Calculated properties

Within transition-state theory on rev-vdW-DF2//r²SCAN+rVV10, the reaction O-SiHMe2* + O3 → O-SiMe2(OOOH)* (oxidant's insertion; following O-H* + SiH2Me2 → O-SiHMe2* + H2; the grafted Si is bonded to one O of the surface) on α-cristobalite SiO2(101) with 4.9 single silanols per nm² (1.63 nm² cell) (remark: not checked against measurements; one determinant describes ozone poorly) is found to have a log₁₀ of the rate of crossing the barrier from the gas, per free site, in s⁻¹, at p = 1 Torr and T = 300 °C of 4.7 and a log₁₀ of the rate of crossing the barrier from the gas, per free site, in s⁻¹, at p = 1 Torr and T = 400 °C of 4.4.